Crystal	Space group	Case	Theory	Result	experimental value
Mg₂CdZnO₄	R3m	under 1.5 GPa pressure	GGA-PBE	lattice parameter a 3.092 Å; lattice parameter c 30.80 Å; calculated density 5.673 g/cm³; average distance from each atom to its closest neighbor 2.166 Å; distance from oxygen to the closest atom in its first coordination shell 2.124 Å; d_max from O to its first coordination shell 2.354 Å	-
24R-silicon carbide	-	[11̄00] axis strained uniaxially by -1.2%	GGA-PBE	lattice parameter a 3.070 Å; lattice parameter c 60.78 Å; calculated density 3.199 g/cm³; average distance from each atom to its closest neighbor 1.883 Å; distance from silicon to the closest atom in its first coordination shell 1.882 Å; d_max from Si to its first coordination shell 1.902 Å	unstrained SiC (21R, R3m): a = 3.073, c = 52.78 Å; unstrained SiC (α, P63mc): density 3.15 g/cm³ (single crystal, whisker)